Calculations on Nd2LiHO3 in Immm, no. 71 with Boltzmann equation in r2SCAN yield a proportion of κL due to wave-like phonon tunnelling at 300 K (Boltzmann equation, r2SCAN) of 7.00 %, an anisotropy factor κ_lat(max)/κ_lat(min) at T = 300 K from the BTE with the r2SCAN meta-GGA of 1.14, a lattice thermal conductivity along the least conductive direction at 300 K (BTE, r2SCAN) of 5.13 W/(m K), a mean phonon Γ/ω (r2SCAN, 300 K) of 7.6 % and a mean phonon thermal conductivity at 300 K calculated with the r2SCAN functional of 5.45 W/(m K).
Calculations on VGa3O7 in R3m, no. 160 with Boltzmann equation in r2SCAN yield a proportion of κL due to wave-like phonon tunnelling at 300 K (Boltzmann equation, r2SCAN) of 11.28 %, an anisotropy factor κ_lat(max)/κ_lat(min) at T = 300 K from the BTE with the r2SCAN meta-GGA of 1.08, a κ_lat along the lowest-conductivity axis (T = 300 K, r²SCAN) of 3.90 W/(m K), a mean phonon Γ/ω at 300 K (r2SCAN BTE) of 3.89 % and an orientation-averaged phonon thermal conductivity at 300 K from r²SCAN Boltzmann transport calculations of 4.14 W/(m K).
Calculations on Sn6Zn7K4Sb10 in R3m, no. 160 with Boltzmann equation in r2SCAN yield a proportion of κL due to wave-like phonon tunnelling at 300 K (Boltzmann equation, r2SCAN) of 19.00 %, an anisotropy factor κ_lat(max)/κ_lat(min) at T = 300 K from the BTE with the r2SCAN meta-GGA of 1.00, a lattice thermal conductivity along the least conductive direction at 300 K (BTE, r2SCAN) of 0.93 W/(m K), a mean phonon Γ/ω at 300 K (r2SCAN BTE) of 3.30 % and a mean phonon thermal conductivity at 300 K calculated with the r2SCAN functional of 0.93 W/(m K).
Calculations on VBiCa2O6 in Cmc21, no. 36 with Boltzmann equation in r2SCAN yield a proportion of κL due to wave-like phonon tunnelling at 300 K (Boltzmann equation, r2SCAN) of 23.79 %, an anisotropy factor κ_lat(max)/κ_lat(min) at T = 300 K from the BTE with the r2SCAN meta-GGA of 2.51, a lattice thermal conductivity along the least conductive direction at 300 K (BTE, r2SCAN) of 0.98 W/(m K), a mean phonon Γ/ω at 300 K (r2SCAN BTE) of 3.89 % and an orientation-averaged phonon thermal conductivity at 300 K from r²SCAN Boltzmann transport calculations of 1.66 W/(m K).
Calculations on MgNaRbBr2Cl2 in Pmc21, no. 26 with Boltzmann equation in r2SCAN yield a proportion of κL due to wave-like phonon tunnelling at 300 K (Boltzmann equation, r2SCAN) of 36.88 %, an anisotropy factor κ_lat(max)/κ_lat(min) at T = 300 K from the BTE with the r2SCAN meta-GGA of 2.12, a lattice thermal conductivity along the least conductive direction at 300 K (BTE, r2SCAN) of 0.48 W/(m K), a mean phonon Γ/ω at 300 K (r2SCAN BTE) of 7.32 % and a mean phonon thermal conductivity at 300 K calculated with the r2SCAN functional of 0.67 W/(m K).
With Boltzmann equation in r2SCAN, we obtain for GaSbO4 in Cmmm, no. 65 a proportion of κL due to wave-like phonon tunnelling at 300 K (Boltzmann equation, r2SCAN) of 0.69 %, an anisotropy factor κ_lat(max)/κ_lat(min) at T = 300 K from the BTE with the r2SCAN meta-GGA of 2.32, a lattice thermal conductivity along the least conductive direction at 300 K (BTE, r2SCAN) of 19.00 W/(m K), a mean phonon Γ/ω (r2SCAN, 300 K) of 0.9 % and a mean phonon thermal conductivity at 300 K calculated with the r2SCAN functional of 33.28 W/(m K).
With Boltzmann equation in r2SCAN+rVV10, we obtain for wurtzite-stannite SnZnAg2S4 a proportion of κL due to wave-like phonon tunnelling at 300 K (Boltzmann equation, r2SCAN) of 9.93 %, an anisotropy factor κ_lat(max)/κ_lat(min) at T = 300 K from the BTE with the r2SCAN meta-GGA of 2.13, a lattice thermal conductivity along the least conductive direction at 300 K (BTE, r2SCAN) of 0.88 W/(m K), a mode-averaged phonon linewidth normalized by frequency at 300 K in r2SCAN with van der Waals corrections of 3.4 % and an orientation-averaged phonon thermal conductivity at 300 K from r²SCAN Boltzmann transport calculations of 1.29 W/(m K).
Calculations on BaGeSi in P21/m, no. 11 with Boltzmann equation in r2SCAN yield a proportion of κL due to wave-like phonon tunnelling at 300 K (Boltzmann equation, r2SCAN) of 9.41 %, an anisotropy factor κ_lat(max)/κ_lat(min) at T = 300 K from the BTE with the r2SCAN meta-GGA of 1.25, a lattice thermal conductivity along the least conductive direction at 300 K (BTE, r2SCAN) of 1.02 W/(m K), a mean phonon Γ/ω at 300 K (r2SCAN BTE) of 2.25 % and a mean phonon thermal conductivity at 300 K calculated with the r2SCAN functional of 1.13 W/(m K).
With Boltzmann equation in r2SCAN+rVV10, we obtain for PdBaP in P21/c, no. 14 a proportion of κL due to wave-like phonon tunnelling at 300 K (Boltzmann equation, r2SCAN) of 5.11 %, an anisotropy factor κ_lat(max)/κ_lat(min) at T = 300 K from the BTE with the r2SCAN meta-GGA of 1.70, a lattice thermal conductivity along the least conductive direction at 300 K (BTE, r2SCAN) of 1.91 W/(m K), a mean phonon Γ/ω at 300 K (r2SCAN BTE) of 1.91 % and a r²SCAN+rVV10 κl,avg at T = 300 K of 2.64 W/(m K).
Calculations on ζ-Nb2O5 with Boltzmann equation in r2SCAN yield a proportion of κL due to wave-like phonon tunnelling at 300 K (Boltzmann equation, r2SCAN) of 7.00 %, a κL,max/κL,min (r2SCAN, 300 K) of 1.5, a κ_lat along the lowest-conductivity axis (T = 300 K, r²SCAN) of 5.61 W/(m K), a mean phonon Γ/ω (r2SCAN, 300 K) of 2.1 % and an orientation-averaged phonon thermal conductivity at 300 K from r²SCAN Boltzmann transport calculations of 7.06 W/(m K). Measurements on Nb2O5 (amorphous) find a thermal conductivity of 1.1 W/(m K) (film, 298 K, after heating to 500 C, picosecond thermoreflectance).
With Boltzmann equation in r2SCAN, we obtain for Zn2HgMgS4 in I-42m, no. 121 a proportion of κL due to wave-like phonon tunnelling at 300 K (Boltzmann equation, r2SCAN) of 3.43 %, a κL,max/κL,min (r2SCAN, 300 K) of 1.5, a κ_lat along the lowest-conductivity axis (T = 300 K, r²SCAN) of 2.69 W/(m K), a mean phonon Γ/ω (r2SCAN, 300 K) of 1.8 % and an orientation-averaged phonon thermal conductivity at 300 K from r²SCAN Boltzmann transport calculations of 3.54 W/(m K).
Calculations on Ag2ZnO2 in C2/c with Boltzmann equation in r2SCAN yield a proportion of κL due to wave-like phonon tunnelling at 300 K (Boltzmann equation, r2SCAN) of 7.00 %, an anisotropy factor κ_lat(max)/κ_lat(min) at T = 300 K from the BTE with the r2SCAN meta-GGA of 3.07, a lattice thermal conductivity along the least conductive direction at 300 K (BTE, r2SCAN) of 1.56 W/(m K), a mean phonon Γ/ω at 300 K (r2SCAN BTE) of 2.60 % and an orientation-averaged phonon thermal conductivity at 300 K from r²SCAN Boltzmann transport calculations of 2.94 W/(m K).